Simulation summary

K2ZnSe2O6 (R-3m) / r²SCAN (remark: without LO-TO splitting) / highest phonon wavenumber at q = 0 (without LO–TO splitting): 821 cm-1